Computed values

| crystal | space group | system | method | remark | result |
|---|---|---|---|---|---|
| non-crystalline In-Ga oxide of metal composition In:Ga = 1:1 | - | O atom (bonded to 3 In and 1 Ga; 3.15 Å from the defect) at an O vacancy holding two H (charge 0; as two H on metals; the missing O was bonded to 3 In and 1 Ga; nearest metals In at 1.9 Å, In at 2.1 Å, Ga at 2.4 Å, In at 2.5 Å and In at 3.9 Å) | HSE06 on r²SCAN geometries | such values missed their lab check; a learned potential made the glass | ¹⁷O quadrupolar coupling constant C_Q -2.57 MHz |
| organosilicate glass (SiCOH) in porous form (methyl:Si = 2:3, cell formula Si27C18O45H54) | - | reaction Si-CH3 + H2S → Si-SH + CH4 of one molecule with one Si-CH3 bond, at one 1.84 Å bond picked as typical, with the attacked Si bonded to O at 1.62, O at 1.62, O at 1.64 and C at 1.84 Å, and the leaving C to H at 1.09, H at 1.09, H at 1.09 and Si at 1.84 Å at angles of 111°, 111° and 111° to the bond | rev-vdW-DF2 on r²SCAN+rVV10 geometries | the same calculation in r2SCAN+rVV10 missed its lab check on reaction energies; the glass is a bond-switching model | ΔE_rxn (vs. free molecule + empty glass, by-product removed to the gas phase, negative = favourable) -0.58 eV |
| cubic Y2O3 | #206 | H–H complex (H_i–H_i), charge -1, spin 1/2, about C3 symmetry, nucleus: H with 6 O at 2.40 to 2.54 Å and 4 Y at 2.45 to 2.49 Å, part of the defect and with the most spin | HSE06 | this charge is never the stable one | weakest principal component of the ¹H hyperfine interaction 1138 MHz; median-magnitude eigenvalue of A(¹H) 1138 MHz; largest-magnitude eigenvalue of A(¹H) 1140 MHz |
| amorphous HfO2/amorphous In3GaZn2O8 heterostructure | - | Zn atom (bonded to 3 O at 1.82 to 1.93 Å; 3.4 Å from the defect's centre; 1.6 Å into the amorphous In3GaZn2O8 from the interface) at an O vacancy with 2 Al in place of 2 Hf beside it (charge 0; 1.1 Å into the amorphous HfO2 from the interface) in a stack | PBEsol ΔSCF on HSE06 geometries | atoms' shifts narrowly missed their lab check; one small model of the interface; includes a wider rearrangement of the stack; atoms move off their sites | Zn 2p core-level shift (CLS) referenced to the same atom in the defect-free cell 0.90 eV; Zn 2p core-level shift in the initial-state approximation, with respect to the same atom in the absence of the defect 0.94 eV; Zn 2p chemical shift due to final-state effects, relative to the same atom in the defect-free system -0.04 eV |
| non-crystalline SiC hydrogenated to 42 at.% H (cell formula Si40C44H60) | - | reaction Si-Si + H2S → Si-SH + H-Si of one molecule with one Si-Si bond, at one representative 2.47 Å bond, attacked Si coordinated to 3 C and 1 Si, leaving Si coordinated to 3 C and 1 Si at 101°, 110° and 119° to that bond | PBE0-D3(BJ) on r²SCAN+rVV10 geometries | the glass is a bond-switching model | calculated E_LUMO − E_HOMO at Γ for the starting cell without the molecule 4.67 eV; calculated supercell band gap at Γ with the unreacted molecule nearby 4.54 eV; calculated Eg(Γ) at the transition state 3.98 eV; calculated cell bandgap at the Γ point after the reaction 4.77 eV |
| InGaAs2 | - | recoiling Ga atom, CuAu-ordered zinc blende structure, bonded to 4 As, 144-atom cell at 0 K, kicked along [-0.41 -1 -0.02], 41° from pointing at a bonded neighbour, on a line that passes 1.3 Å from the As atom 4.7 Å ahead, one trajectory after a recoil of 24.8 eV | r²SCAN molecular dynamics | - | potential energy relative to the perfect crystal at 652.86 fs 12.65 eV; potential energy relative to the perfect crystal at 975.36 fs 11.54 eV; potential energy relative to the perfect crystal at 1462.86 fs 10.22 eV |
| non-crystalline Ga-Zn oxide of metal composition Ga:Zn = 5:1 | - | O atom (bonded to 3 Ga; 2.72 Å from the defect) at an O vacancy holding one H (charge +1; as H on metal; the missing O was bonded to 3 Ga; nearest metals Ga at 1.7 Å, Ga at 2.7 Å, Ga at 2.8 Å, Ga at 3.1 Å and Ga at 3.4 Å) | HSE06 on r²SCAN geometries | such values missed their lab check; a learned potential made the glass | ¹⁷O quadrupolar coupling constant C_Q 5.33 MHz |
| wurtzite GaN with 8.33% Mg and 8.33% Hf on the cation sublattice | - | (0001)-oriented film at +2% biaxial strain, single Ga40Mg4Hf4N48 special quasirandom structure, lowest unconstrained polarization-switching path found for 48 formula units | HSE06 on r²SCAN+rVV10 geometries | not checked against measurements | energy barrier for polarization reversal 87.3 meV per formula unit |
| vacuum-separated HfO2 (010) slab containing 6 cation planes and constructed from the non-centrosymmetric orthorhombic structure (space group Pca2_1) | - | polar axis c, 2×1 cell, bare, doped with 1 Ti for Hf per 53 Å² cell, dopants in the second cation layer at the face with the higher vacuum level before doping | PBEsol on r²SCAN+rVV10 geometries | not checked against measurements | E_sol vs. TiO2 (rutile, consumed) and HfO2 (monoclinic, released) -0.318 eV per Ti; vacuum-level shift on doping at the face where the level was initially higher minus that at the face where it was initially lower -0.13 eV |
| HfZrO4 | Pc | Si on Hf's site next to W on Hf's site, polar orthorhombic phase, Hf and Zr in alternate (001) planes, charge 0, spin 1, about C1 symmetry, nucleus: Zr with 7 O at 2.06 to 2.26 Å, 3.35 Å from the atom with the most spin | DD-PBE0 on HSE06 geometries | hardly checked against measurements for such a metal; the isotropic part lacks core polarization | ⁹¹Zr anisotropic hyperfine coupling constant b (A∥ = a + 2b) 0.36 MHz |
| non-crystalline Hf2Si2O5N2 | - | reaction Si-N + HCl → Si-Cl + H-N of one molecule with one Si-N bond, for one 1.7 Å bond between the attacked Si (bound to 3 O, 1 N) and the leaving N (bound to 2 Si, 2 Hf, at 88°, 121° and 142° to the bond), selected for a low-energy transition state | transition-state theory on r²SCAN+rVV10 | not checked against measurements; a learned potential made the glass; the search is unsure in glasses with a metal; the highest of 2 saddles; includes the molecule's move from another atom, where it may react more easily; the attacked bond doesn't fully break; no tunnelling or back reaction | log10 of the first-order rate constant in s⁻¹ at 400 °C for a molecule adjacent to the bond 8.8; log10 of the first-order rate constant in s⁻¹ at 900 °C for a molecule adjacent to the bond 10.5 |
| amorphous InGaZnO4 with 6.9 OH per nm² | - | C atom (in C8H19N2OW; bonded to 3 H and C; one of 6 alike) of the adsorbed product of the step O-W(NtBu)2(NMe2)* + H2O → O-W(NtBu)2(OH)* + HNMe2 (earlier: W(NtBu)2(NMe2)2 binds at O-H and loses NMe2 as HNMe2), coverage 0.86 per nm² | HSE06 ΔSCF on r²SCAN+rVV10 geometries | its lab check passed, but had no case like this; one small patch, and a learned potential made the glass; the surface is metastable, as it has a lower form; the product may have lower forms | EB(C 1s) (adsorbate-free surface E_vac = 0, calibrated to one experimental line) 289.61 eV |